DFT results

Task: estimate the HSE06 result for the MnK2GeF6 (10-10) surface [R-3] (5.2 Å film).
Answer: calculated VBM–CBM gap 3.71 eV